Within r²SCAN+rVV10, the etch step (*Ge)SiF3 + HF(g) → *GeH + SiF4(g) (HF breaking the last Si-Ge back bond; once the site has reacted with 2 F2; Ge in place of two of the site's Si neighbours) on dimer-reconstructed Si(100)-(2×1) surface with each dimer atom capped by one F (1.18 nm² cell) (remark: other bonds change too; the saddle covers only a later part of the step) is found to have a r(Si-F) at the TS, bond formed of 1.81 angstrom, a r(Ge-H) at the TS, bond formed of 1.77 angstrom, a fluorine-hydrogen distance in the transition-state geometry, for the bond that breaks of 1.22 angstrom, a silicon-germanium distance in the transition-state geometry, for the bond that breaks of 3.96 angstrom and a lower bound on the magnitude of the transition-state imaginary frequency of 668 cm^-1.
The etch step (*O)3Si(CF3) + HF(g) → (*O)3SiF + CHF3(g) (HF replacing CF3) on OH-terminated SiO$_{2}$(101) (α-cristobalite, single silanols, 4.9 OH nm⁻²) (1.63 nm² cell) was studied in r²SCAN+rVV10, where its Si-F distance at the transition state (a bond that the reaction forms) equals 1.90 Å, its C-H distance at the transition state (a bond that the reaction forms) equals 1.62 Å, its fluorine–hydrogen separation in the transition state for the bond that breaks equals 1.02 angstrom, its silicon–carbon separation in the transition state for the bond that breaks equals 2.30 angstrom and its TS imaginary frequency (lower bound) equals 706 cm^-1.